{"formula": "Na2Ba2UO2S4", "sg": "P-1", "xc": "r2SCAN shifted to the HSE06 gap", "refractive index at long wavelengths": 2.14, "electronic permittivity": 4.57, "refractive index at 589 nm": 2.27, "birefringence at long wavelengths": 0.196, "birefringence at 589 nm": 0.311, "onset of direct absorption at 1 per μm [eV]": 2.80}
{"formula": "Sr2SiS4", "sg": "P21/m", "xc": "r2SCAN shifted to the HSE06 gap", "refractive index at long wavelengths": 2.13, "electronic permittivity": 4.53, "refractive index at 589 nm": 2.20, "birefringence at long wavelengths": 0.040, "birefringence at 589 nm": 0.043, "Abbe number": 23}
{"formula": "AlVW2O8", "sg": "P2/c", "xc": "r2SCAN+U shifted to the HSE06 gap", "refractive index at long wavelengths": 2.43, "electronic permittivity": 5.88, "refractive index at 589 nm": 2.59, "birefringence at long wavelengths": 0.073, "birefringence at 589 nm": 0.335, "onset of direct absorption at 1 per μm [eV]": 1.61}
{"formula": "C16H13IN2O", "sg": "P-1", "xc": "r2SCAN+rVV10 shifted to the HSE06 gap", "refractive index at long wavelengths": 1.83, "electronic permittivity": 3.35, "refractive index at 589 nm": 1.88, "birefringence at long wavelengths": 0.252, "birefringence at 589 nm": 0.286, "Abbe number": 22}
{"formula": "Ba3AsP2", "sg": "P-62m", "xc": "r2SCAN+rVV10 shifted to the HSE06 gap", "refractive index at long wavelengths": 2.69, "electronic permittivity": 7.23, "refractive index at 589 nm": 2.88, "birefringence at long wavelengths": 0.394, "birefringence at 589 nm": 0.316, "onset of direct absorption at 1 per μm [eV]": 1.72}
{"formula": "Li2HfTiIr2Ge2", "sg": "P-4m2", "xc": "r2SCAN shifted to the HSE06 gap", "refractive index at long wavelengths": 3.88, "electronic permittivity": 15.0, "refractive index at 589 nm": 4.61, "birefringence at long wavelengths": 0.005, "birefringence at 589 nm": 0.043, "onset of direct absorption at 1 per μm [eV]": 2.43}
{"formula": "K2PaSbO6", "sg": "P4/mmm", "xc": "r2SCAN shifted to the HSE06 gap", "refractive index at long wavelengths": 1.94, "electronic permittivity": 3.74, "refractive index at 589 nm": 1.98, "birefringence at long wavelengths": 0.005, "birefringence at 589 nm": 0.003, "Abbe number": 32}
{"formula": "C8H8Cu3I3N6S", "sg": "P-1", "xc": "r2SCAN+rVV10 shifted to the HSE06 gap", "refractive index at long wavelengths": 1.97, "electronic permittivity": 3.90, "refractive index at 589 nm": 2.04, "birefringence at long wavelengths": 0.239, "birefringence at 589 nm": 0.267, "Abbe number": 20}
{"formula": "C4H12O10Sr", "sg": "P-1", "xc": "r2SCAN+rVV10 shifted to the HSE06 gap", "refractive index at long wavelengths": 1.55, "electronic permittivity": 2.39, "refractive index at 589 nm": 1.56, "birefringence at long wavelengths": 0.114, "birefringence at 589 nm": 0.120, "Abbe number": 65}
{"formula": "Rb2NaLiTe2", "sg": "Ibam", "xc": "r2SCAN+rVV10 shifted to the HSE06 gap", "refractive index at long wavelengths": 2.06, "electronic permittivity": 4.24, "refractive index at 589 nm": 2.19, "birefringence at long wavelengths": 0.010, "birefringence at 589 nm": 0.013, "Abbe number": 11}
{"formula": "strontium tin oxide (SrSnO3)", "sg": "P21/m", "xc": "r2SCAN shifted to the HSE06 gap", "refractive index at long wavelengths": 1.80, "electronic permittivity": 3.22, "refractive index at 589 nm": 1.83, "birefringence at long wavelengths": 0.128, "birefringence at 589 nm": 0.138, "Abbe number": 30}
{"formula": "CsUO3Br", "sg": "P21/m", "xc": "r2SCAN+rVV10 shifted to the HSE06 gap", "refractive index at long wavelengths": 1.88, "electronic permittivity": 3.53, "refractive index at 589 nm": 1.93, "birefringence at long wavelengths": 0.068, "birefringence at 589 nm": 0.106, "Abbe number": 19}